GGA-PBEsol gives S substituting for Te (site 4 of 4) in PtPd3Te8 [P-3m1] (4.17% S) a DOS near EF (about ±0.4 eV) of 0.446 states/eV per atom.
r2SCAN+SOC gives Ta substituting for Sc in ScPdIn5 [P4/mmm] (1 in 4) a DOS near EF (about ±0.4 eV) of 0.415 states/eV per atom.
HSE gives rhodium at a substitutional site (Rh_Co) in β-Co (substitution level 1/27) a DOS near EF (about ±0.4 eV) of 0.417 states/eV per atom, a near-EF spin polarization of -56.30 %, a net spin magnetization integrated over the cell of 50.12 Bohr magnetons and a maximum site-projected spin moment of 2.025 Bohr magnetons.
GGA-PBEsol predicts that Pt8PdCu2 [#12] has a DOS near EF (about ±0.4 eV) of 1.170 states/eV per atom, a G_VRH of 75.96 GPa, a polycrystalline Young's modulus (Hill) of 207.6 GPa, a Poisson's ratio from the Hill-averaged bulk and shear moduli of 0.367, a longitudinal sound velocity vl (polycrystalline) of 4.375 km s⁻¹ and a transverse sound velocity vt of the polycrystalline aggregate of 2.007 km s⁻¹.
GGA-PBEsol predicts that Y substituting for Gd in GdCoC [P42/mmc] (25% Y) has a DOS near EF (about ±0.4 eV) of 0.731 states/eV per atom, a near-EF spin polarization of 17.18 %, a net spin magnetization integrated over the cell of 20.25 Bohr magnetons and a maximum site-projected spin moment of 6.908 Bohr magnetons.
r2SCAN+D3(BJ)+SOC predicts that a neutral Sn vacancy (next to 2 Au, 3 Cu, 1 In and 3 Sn) in Au2Cu3InSn6 [Cm] (36-atom cell) has a DOS near EF (about ±0.4 eV) of 0.368 states/eV per atom.
vdW-DF-cx gives Mn2Ge [P63/mmc] a DOS near EF (about ±0.4 eV) of 0.981 states/eV per atom, a near-EF spin polarization of -12.32 % and a maximum site-projected spin moment of 2.222 Bohr magnetons.
optB88-vdW gives ZrSnPt3Se10 [#156] a DOS near EF (about ±0.4 eV) of 0.172 states/eV per atom.
WC predicts that Zr3Au2In [#123] has a DOS near EF (about ±0.4 eV) of 0.908 states/eV per atom.
WC gives AuSn4Sb [#15] a DOS near EF (about ±0.4 eV) of 0.485 states/eV per atom.
GGA-PBEsol gives Y3Fe2Co6Ni [#12] (remark: doubtful: it relaxed to a cell whose proportions differ from the given one's by over 8%) a DOS near EF (about ±0.4 eV) of 1.270 states/eV per atom, a near-EF spin polarization of -44.15 % and a maximum site-projected spin moment of 2.362 Bohr magnetons.
HISS predicts that a tungsten atom occupying a plutonium lattice site (W_Pu) in PuRuB4 [#65] (substitution level 1/4) (remark: not the ground state) has a DOS near EF (about ±0.4 eV) of 0.171 states/eV per atom, a near-EF spin polarization of -13.52 %, a net spin magnetization integrated over the cell of 13.42 Bohr magnetons and a maximum site-projected spin moment of 4.386 Bohr magnetons.
r2SCAN+rVV10 gives Y2Ni2AlGa3 [Cm] a DOS near EF (about ±0.4 eV) of 0.393 states/eV per atom and a mixing energy relative to YNiGa2 and YNiAl2 in the Cmcm structure of -0.620 meV atom⁻¹.
GGA-PBEsol gives PtPd14Cu [#38] a DOS near EF (about ±0.4 eV) of 1.628 states/eV per atom.
WC predicts that the neutral gold vacancy (V_Au) in ZrNiAuAl [#187] (32 atoms per supercell) has a DOS near EF (about ±0.4 eV) of 0.555 states/eV per atom.
BEEF-vdW predicts that a nickel atom occupying a silicon lattice site (Ni_Si) in CaRhSi [#129] (substitution level 1/8) has a DOS near EF (about ±0.4 eV) of 0.503 states/eV per atom.